Calculations on the reaction Hacac → C5H7O2* + H* (by C-H scission, with the H going to the surface's N; Hacac = acetylacetone (enol)) on clean TiN (100) facet (surface cell area 1.16 nm², p = 10 Pa) with transition-state theory on r2SCAN+rVV10 (remark: this method missed its lab check on sticking probabilities; with estimated vibrations) yield a log10 of the frequency factor for reaction of the adsorbed molecule in s⁻¹ at 250 °C of 14.4 and a log k (base 10, k in s⁻¹) for the surface reaction from the adsorbed state at 250 °C of 0.9.
With DFT (r2SCAN), we obtain for a Zr monovacancy (V_{Zr}) in monoclinic O2Zr in P21/c (spin-polarized, total moment 1 μB at charge state -1 and 0 μB at charge state -2, not the lowest-energy structure but a metastable one at charge state -1) (remark: one charge is never the lowest (negative U); such barriers missed their lab check, and real ones can be far lower) a classical electron capture barrier at charge -1 from the configuration coordinate diagram of 0.62 eV.
With ωB97M-V//ωB97X-D3(BJ), we obtain for the gas-phase dissociation TMDSO⁺ → (CH3)2SiHOSiH(CH2)CH3 + H⁺ (parent molecule: 1,1,3,3-tetramethyldisiloxane) (remark: not checked against measurements) a ΔE of dissociation at 0 K of 8.38 eV.
Calculations on an O atom (neighbours In at 2.16 Å (which has 4 O), Zn at 2.16 Å (5 O), In at 2.17 Å (5 O), In at 2.37 Å (6 O); 2.69 Å from the defect) at an O vacancy holding one H (charge +1; as H on metal; the missing O was bonded to 3 In and 1 Zn; nearest metals Zn at 1.9 Å, In at 2.0 Å, In at 2.4 Å, In at 2.4 Å and Ga at 3.5 Å) in amorphous-phase InGaZnO4 with HSE06 ΔSCF on r2SCAN geometries (remark: not checked against measurements; a learned potential made the glass; without the cell's charged background, about 0.2 eV higher per unit of positive charge) yield an O 1s BE shift vs. mean O BE of the defect-free film of 0.21 eV.
With RPBE//rev-vdW-DF2, we obtain for the reaction hfac* → CHC(CF3)O* + CF3CO* on Ru(0001) (hfac: hexafluoroacetylacetonate) an E_a from the adsorbed reactant of 0.51 eV.
With ωB97X-D3(BJ), we obtain for the gas-phase protolysis ZrF4 + CH3OH → Zr(CH3O)F3 + HF a length of the reacting Zr–F bond in the first reactant of 1.90 Å, a Mayer bond order (MBO) of the reactive Zr–F bond in the first reactant of 0.92, a Hirshfeld partial charge on the Zr atom of the first reactant of 1.06 e, a H–O interatomic distance for the bond undergoing reaction in the second reactant of 0.96 Å and a Mayer bond order in reactant 2 of the H–O bond involved in the reaction of 0.98.
With r2SCAN+rVV10, we obtain for the reaction BuSH → SBu* + H* (by S-H scission, opening one of the surface's Si-N bonds; BuSH = butanethiol) on β-Si3N4(0001) with 6.0 OH and 6.0 NH per nm² (1.50 nm² cell) (remark: this method missed its lab check on barriers; a higher saddle may lie on the way; a lower path may exist; the slab has a lower form) an E_a from the adsorbed state of 2.44 eV and a ΔE‡ relative to the separated reactants of 1.82 eV.
With r2SCAN+rVV10, we obtain for the (11-20) surface of α (corundum, R-3c) Al2O3 (bare, lowest termination found) (remark: not checked against measurements) a surface energy of 2.53 J/m².
Calculations on the aqueous Si-Si cleavage reaction between HF and the Si(SiH3)F2-SiH3 cluster model of silicon (1 further explicit water, etchant at 1 mol/L, direct path with no adduct) with ωB97M-V/SMD//B3LYP-D4 (remark: this method missed its lab check; the change with temperature is unreliable) yield an overall free-energy barrier ΔG‡ (80 °C, largest climb from the reactants or any earlier minimum) of 122.1 kJ/mol and a log10 k (Eyring, per bond, k in s⁻¹, 80 °C, 1 M etchant) of -5.2.
Calculations on the etch step Cl2(g) → Cl (on a further Si and a further Si) + Cl (on a further Si), with the surface's Si-Si parted (the first reaction of Cl2 near the Si-Si back bond of (*Si)SiCl3; once the site has reacted with 2 HCl) on Si(100)-(2×1), with one H on each dimer atom (1.18 nm² cell) with transition-state theory on rev-vdW-DF2//r2SCAN+rVV10 (remark: r2SCAN+rVV10 missed its lab check on barriers; a lower path may exist; another bond may react more easily) yield a log10(rate/s⁻¹) per free site, from the gas at 1 Torr and 25 °C of 0.7, a log10(rate/s⁻¹) per free site, from the gas at 1 Torr and 250 °C of 1.5, a log10(rate/s⁻¹) per free site, from the gas at 1 Torr and 600 °C of 2.0, a log10 of the first-order rate constant in s⁻¹ for reaction of the adsorbed reactant at 25 °C of 6.6, a log10 of the first-order rate constant in s⁻¹ for reaction of the adsorbed reactant at 250 °C of 8.8 and a log10 of the first-order rate constant in s⁻¹ for reaction of the adsorbed reactant at 600 °C of 10.0.
With r2SCAN-D4//ωB97X-D3(BJ), we obtain for electron-impact cracking of WCl2Br2 gas to WClBr2⁺ + Cl + 2e⁻ (remark: not checked against measurements; a ground state's spin is unsure) a minimum energy thermochemically required for the reaction at 0 K of 11.93 eV.
Calculations on interstitial Ti in Ti5Si3 in P63/mcm (in an open site, not as a dumbbell, lowest such form found) with PBEsol + dilute-defect thermodynamics (remark: not checked against measurements) yield an effective defect formation energy E_f,eff from the local Arrhenius slope of concentration at 300 °C, stoichiometric compound of 2.62 eV, an Arrhenius formation energy at 300 °C in Si-rich material (0.2 at.% excess Si) of 3.49 eV and an Arrhenius formation energy at 300 °C in Ti-rich material (0.2 at.% excess Ti) of 2.08 eV.
With HSE06+rVV10 on r2SCAN+rVV10 geometries, we obtain for Hf adatom on a free-standing 1H-WS2 monolayer containing a single top-layer S vacancy (remark: the same calculation in r2SCAN+rVV10 missed its lab check) a binding energy at the global-minimum site with respect to the free atom, positive if bound of 6.59 eV, a transition-state energy for penetration relative to the free atom of -0.27 eV, a ΔE at the most stable site, relative to an adatom on the defect-free sheet of -4.60 eV and an energy at the through-sheet saddle point with respect to an adatom on the defect-free sheet of 1.72 eV.
Calculations on an extra Fe atom in amorphous SiO2 (charge +3, Fermi level at mid-gap, mean over cells' lowest sites) with DFT (r2SCAN) (remark: not checked against measurements; a learned potential made the glass) yield a solution energy relative to bulk Fe of 7.63 eV and a solution energy referenced to the isolated Fe atom of 3.01 eV.
With transition-state theory on ωB97M(2)//PBE0-D3(BJ), we obtain for the gas-phase reaction SiH2(NEt2)2 + H2O → SiH(NEt2)2(OH) + H2 (remark: not checked against measurements; the barrier from the reactants' complex may be much higher) a common logarithm of the pseudo-unimolecular rate constant in s⁻¹ at 200 °C with the co-reactant at 100 Pa of -12.1, a common logarithm of the pseudo-unimolecular rate constant in s⁻¹ at 300 °C with the co-reactant at 100 Pa of -9.7 and a common logarithm of the pseudo-unimolecular rate constant in s⁻¹ at 400 °C with the co-reactant at 100 Pa of -8.0.
With r2SCAN+rVV10, we obtain for the reaction AlMe3 → AlMe2* + Me* (dissociative adsorption) on bare monoclinic HfO2(-111) (1.31 nm² cell) (remark: not checked against measurements) an initial-state adsorption energy ΔE_ads (negative if energetically favourable) of -2.43 eV and a final-state energy referenced to the separated reactants of -2.22 eV.
Calculations on gaseous WI (name: tungsten monoiodide) with ωB97X-D3(BJ) yield a zero point energy (ZPE) of 0.014 eV and a harmonic frequency ω_e of 219 cm⁻¹.
Calculations on the reaction 2 Ni(acac)2(g) + SiCl4(g) + 16 H2(g) → Ni2Si(s) + 10 C2H4(g) + 4 HCl(g) + 8 H2O(g) (acac: acetylacetonate) with ωB97M-V with measured sublimation enthalpies and rev-vdW-DF2's formation energy of the solid (remark: this method missed its lab check) yield a ΔH_rxn(298 K) of 1.74 eV.
Calculations on thermal ALD of Al3Ti on Al-terminated Al3Ti(110) using Ti(CH3)Cl3 followed by Al(N(CH3)2)3 and then H2 (doses: 10 Pa for 2 s then 100 Pa for 10 s then 100 Pa for 10 s, with 5 s purges) with a mean-field microkinetic model on rev-vdW-DF2 (worse than guessing on published processes) (remark: this model missed its lab check; the model has no sink for the precursor's carbon, so any that stays limits growth; saturation is unsure, as dense layers rebuild the surface; no growth of Al3Ti, with solid TiC favoured; that may be false, as this functional puts deposition too far uphill; not yet steady) yield a net areal density of Al atoms added per cycle at 100 °C of 0.00 atoms/nm², a net areal density of Ti atoms added per cycle at 100 °C of 0.13 atoms/nm², a net areal density of Al atoms added per cycle at 200 °C of -0.0075 atoms/nm² and a net areal density of Ti atoms added per cycle at 200 °C of 0.030 atoms/nm².
With DFT (r2SCAN), we obtain for an O atom (bonded to 1 In, 1 Ga and 2 Zn; 3.54 Å from the defect) at an O vacancy holding one H (charge +1; as H on metal; the missing O was bonded to 2 In and 2 Zn; nearest metals Zn at 2.0 Å, In at 2.2 Å, Zn at 2.2 Å, In at 2.3 Å and Ga at 3.7 Å) in amorphous 5:1:6 indium-gallium-zinc oxide (remark: not checked against measurements; a learned potential made the glass; without the cell's charged background, about 0.2 eV higher per unit of positive charge; with the core hole its sign may differ) an O 1s binding energy shift in the initial-state approximation, relative to the O mean in the pristine film of 0.39 eV and a ΔE_B(O 1s, initial state) with respect to the same site in the defect-free cell of 0.07 eV.
With DFT (r2SCAN), we obtain for a Ge atom occupying a B lattice site (Ge_{B}) in BN in F-43m a shortest Ge–N bond length, q = +1 of 1.76 Å and a distance of the Ge atom from the lattice site, charge +1 of 0.00 Å.
With B2GP-PLYP-D3(BJ)//ωB97X-D3(BJ), we obtain for gas-phase Al(CF3)⁺ production via e⁻ + Al(CF3)2 → Al(CF3)⁺ + CF3 + 2e⁻ (remark: not checked against measurements) a minimum energy thermochemically required for the reaction at 0 K of 10.21 eV.
Calculations on Cu3Au-type InMg3 with DFT-PBEsol (remark: not checked against measurements) yield a ρλ at constant λ of 9.02 ×10⁻¹⁶ Ω m².
Calculations on a single gas-phase pair of neutral He and In atoms (pair energy minus the sum of the isolated-atom energies, lowest state found) with scalar-relativistic CCSD(T) (remark: not checked against measurements) yield an interaction potential at an internuclear distance of 1.3 Å of 6.819 eV, an interaction potential at an internuclear distance of 1.4 Å of 4.708 eV, an interaction potential at an internuclear distance of 1.5 Å of 3.308 eV, an interaction potential at an internuclear distance of 1.6 Å of 2.361 eV, an interaction potential at an internuclear distance of 1.8 Å of 1.244 eV and an interaction potential at an internuclear distance of 2 Å of 0.670 eV.